Simulation summary

crystal  space group  case  measured  theory  result
Re2P  Pnma  -  density = 16.4 g/cm³ (C23 type, X-ray density, X-ray powder diffraction)  DFT (r2SCAN)  crystallographic density D_x 16.37 g/cm³; ΔE vs. competing phases -54 meV atom⁻¹; cohesive energy E_c 6.46 eV/atom; electronic DOS g(E_F) 0.42 per eV per atom
AgLiCl₂  P4/mmm, no. 123  -  -  r2SCAN+rVV10  crystallographic density D_x 3.95 g/cm³; ΔE vs. competing phases 44 meV atom⁻¹; cohesive energy E_c 3.21 eV/atom
MoTaSe  P4/nmm, no. 129  -  -  optB86b-vdW  crystallographic density D_x 10.77 g/cm³; ΔE vs. competing phases 150 meV atom⁻¹; electronic DOS g(E_F) 0.61 per eV per atom
SnMgGeTe₃  P3m1, no. 156  -  -  r2SCAN+rVV10  crystallographic density D_x 5.88 g/cm³; ΔE vs. competing phases 59 meV atom⁻¹; cohesive energy E_c 3.21 eV/atom
cesium silver indium chloride double perovskite  Fm3̄m, no. 225  -  -  r2SCAN+rVV10  crystallographic density D_x 4.11 g/cm³; ΔE vs. competing phases -22 meV atom⁻¹; cohesive energy E_c 3.28 eV/atom
half-Heusler SnAuSc  F4̄3m, no. 216  -  -  DFT (r2SCAN)  crystallographic density D_x 8.87 g/cm³; ΔE vs. competing phases -167 meV atom⁻¹; cohesive energy E_c 4.42 eV/atom
YCa₂H₂F₅  Imm2, no. 44  -  -  DFT (r2SCAN)  crystallographic density D_x 3.71 g/cm³; ΔE vs. competing phases 137 meV atom⁻¹; cohesive energy E_c 4.93 eV/atom
MgAlB4  P6/mmm  -  -  DFT (r2SCAN)  crystallographic density D_x 2.94 g/cm³; ΔE vs. competing phases -30 meV atom⁻¹; cohesive energy E_c 5.19 eV/atom; electronic DOS g(E_F) 0.11 per eV per atom
GaCs₇P₈O₂₄  P1, no. 1  -  -  r2SCAN+rVV10  crystallographic density D_x 3.81 g/cm³; ΔE vs. competing phases 52 meV atom⁻¹; cohesive energy E_c 5.04 eV/atom
cesium tetrafluoroargentate(III) (CsAgF₄)  I4/mcm, no. 140  -  -  r2SCAN+rVV10  crystallographic density D_x 4.50 g/cm³; ΔE vs. competing phases 34 meV atom⁻¹; cohesive energy E_c 3.18 eV/atom
ReAuO₄  P3₁21, no. 152  -  -  DFT (r2SCAN)  crystallographic density D_x 6.89 g/cm³; ΔE vs. competing phases 63 meV atom⁻¹; cohesive energy E_c 4.91 eV/atom
Ta3O7F  Cmmm  -  -  r2SCAN+rVV10  crystallographic density D_x 8.49 g/cm³; ΔE vs. competing phases -18 meV atom⁻¹; cohesive energy E_c 7.37 eV/atom
FeMgGdH₆  F4̄3m, no. 216  -  -  DFT (r2SCAN)  crystallographic density D_x 5.33 g/cm³; ΔE vs. competing phases 65 meV atom⁻¹; cohesive energy E_c 3.11 eV/atom; electronic DOS g(E_F) 0.11 per eV per atom
Tl3InCl4  Pmmn  -  -  r2SCAN+rVV10  crystallographic density D_x 6.17 g/cm³; ΔE vs. competing phases 27 meV atom⁻¹; cohesive energy E_c 3.02 eV/atom
AgCaTeF  P4/nmm, no. 129  -  -  r2SCAN+rVV10  crystallographic density D_x 5.98 g/cm³; ΔE vs. competing phases 30 meV atom⁻¹; cohesive energy E_c 4.28 eV/atom
Hf2Nb3H  I-4m2  -  -  DFT (r2SCAN)  crystallographic density D_x 10.43 g/cm³; ΔE vs. competing phases 51 meV atom⁻¹; cohesive energy E_c 5.82 eV/atom; electronic DOS g(E_F) 0.97 per eV per atom
Pb₅Ba₃S₈  R3m, no. 160  -  -  DFT (r2SCAN)  crystallographic density D_x 6.01 g/cm³; ΔE vs. competing phases 18 meV atom⁻¹; cohesive energy E_c 4.05 eV/atom
Pb₂TlMgY₂  Immm, no. 71  spin polarisation off  -  DFT (r2SCAN)  crystallographic density D_x 8.33 g/cm³; electronic DOS g(E_F) 0.377 per eV per atom
BiRbS₂  R3̄m, no. 166  -  -  r2SCAN+rVV10  crystallographic density D_x 5.25 g/cm³; ΔE vs. competing phases -54 meV atom⁻¹; cohesive energy E_c 3.32 eV/atom
Rh₂PtSrO₆  Cmmm, no. 65  -  -  DFT (r2SCAN)  crystallographic density D_x 8.11 g/cm³; ΔE vs. competing phases 25 meV atom⁻¹; cohesive energy E_c 4.89 eV/atom; electronic DOS g(E_F) 0.36 per eV per atom
AlBe₂Co  I4/mmm, no. 139  -  -  DFT (r2SCAN)  crystallographic density D_x 4.36 g/cm³; ΔE vs. competing phases 221 meV atom⁻¹; cohesive energy E_c 4.14 eV/atom; electronic DOS g(E_F) 0.33 per eV per atom
FeTiP  Pnma, no. 62  -  -  DFT (r2SCAN)  crystallographic density D_x 5.93 g/cm³; ΔE vs. competing phases -80 meV atom⁻¹; cohesive energy E_c 5.23 eV/atom; electronic DOS g(E_F) 0.58 per eV per atom
ThBiTe  I4/mmm, no. 139  -  -  r2SCAN+rVV10  crystallographic density D_x 10.16 g/cm³; cohesive energy E_c 4.86 eV/atom; electronic DOS g(E_F) 0.528 per eV per atom
Ca₃SbI₃  Pm3̄m, no. 221  -  -  r2SCAN+rVV10  crystallographic density D_x 4.09 g/cm³; ΔE vs. competing phases 19 meV atom⁻¹; cohesive energy E_c 3.62 eV/atom